{"compound": "tetragonal Sc-Zn-In compound ScZnIn2", "space_group": "#123", "method": "GAM", "DOS within ~0.4 eV of EF [states/eV per atom]": 0.388}
{"compound": "tetragonal La-Au-Cu-Al compound La2Au3CuAl4", "space_group": "#115", "method": "HSEsol", "DOS within ~0.4 eV of EF [states/eV per atom]": 0.430}
{"compound": "rhombohedral Sr-Ca-Ir-Rh compound SrCaIrRh3", "space_group": "#160", "method": "LDA", "DOS within ~0.4 eV of EF [states/eV per atom]": 1.172}
{"compound": "monoclinic Ca3EuBi2Sb4 (calcium europium bismuth antimonide)", "space_group": "#8", "method": "PBEsol", "DOS within ~0.4 eV of EF [states/eV per atom]": 0.972, "spin polarisation in the vicinity of the Fermi level [%]": 58.01, "largest atomic spin magnetic moment [Bohr magnetons]": 6.519, "mixing energy relative to Ca2BiSb2 and Eu2BiSb2 in the Immm structure [meV per atom]": 0.354}